hydroxylated monoclinic HfO₂(1̄11) surface (2.3 terminal OH/nm², 2.3 bridging OH/nm²), surface Hf atom (bonded to 6 O, and to F of the adsorbate; 1.6 Å below the adsorbate-free surface's top heavy atom; one of 2 alike) beside intact adsorbed HfF4, coverage 0.76 per nm² by r2SCAN+rVV10 → shortest Hf-O bond distance 2.01 Å, length of the longest hafnium–oxygen bond 2.28 Å, Hf–F bond length to the adsorbate 2.13 Å